According to PET-MAD-S 1.6 (machine-learned potential), Ti2N2O (I4/mmm) has a bulk modulus B of 162 GPa.
According to DFT-PBEsol, BaCd2S3 (Immm) has an electron effective mass of 0.15 mₑ.